First-principles data

AlH2(EtCp) adsorbed on Al-terminated RuAl(100); r2SCAN+rVV10//rev-vdW-DF2 (remark: the same calculation in rev-vdW-DF2 missed its lab check); adsorption energy E_ads (negative = bound): -2.85 eV; formation energy referenced to solid Al and gas-phase CH4 and H2: 5.88 eV
SiH2I2 on Mo(111); rev-vdW-DF2 (remark: this method missed its lab check; some starts fell apart, so it may be short-lived); adsorption energy E_ads (negative = bound): -1.27 eV; E_f [HI(g)/SiH4(g)/H2(g) reference]: -2.61 eV
C6H6 on Rh(211); rev-vdW-DF2 (remark: this method missed its lab check); adsorption energy E_ads (negative = bound): -2.54 eV; ΔEf [CH4(g)/H2(g) reference]: 3.82 eV
atomic chlorine on the bare germanium (100) surface with p(2×2) tilted dimers, coverage 0.78 per nm²; RPBE-D3//r2SCAN+rVV10 (remark: the same calculation in r2SCAN+rVV10 missed its lab check); adsorption energy (negative if bound): -3.09 eV; adsorption energy using one-half the total energy of free Cl2 as the zero: -1.79 eV
HCl precursor or reactant on an unpassivated β-Mo2N(001) surface, coverage 0.69 per nm², intact; r2SCAN+rVV10 (remark: this method missed its lab check; the surface is metastable, as it has a lower form; at best metastable, as a reacted form is lower in r2SCAN+rVV10); adsorption energy (negative if bound): -0.48 eV
O2 adsorbed on bare monoclinic HfO2(-111), coverage 0.76 per nm², intact; RPBE-D3//r2SCAN+rVV10 (remark: not checked against measurements); adsorption energy (negative if bound): -0.09 eV
atomic Cl adsorbed on dried amorphous SiO2, with strained, exposed Si and 1.4 free OH per nm², coverage 0.69 per nm²; r2SCAN+rVV10 (remark: this method missed its lab check; one small patch, and a learned potential made the glass; the surface is metastable, as it has a lower form); adsorption energy (negative if bound): -1.11 eV; adsorption energy using one-half the total energy of free Cl2 as the zero: 0.20 eV
MeNH2 adsorbed on Ru(0001), with a quarter layer of O in hcp hollows (2×2), coverage 0.99 per nm², intact; rev-vdW-DF2 (remark: not checked against measurements); adsorption energy (negative if bound): -1.62 eV